First-principles data

[DFT-r2SCAN] CdRhBa [#12]: intrinsic resistivity at 300 K = 52.6 μΩ cm
[DFT-r2SCAN] Sc6AsS3 [#11]: bulk modulus = 88 GPa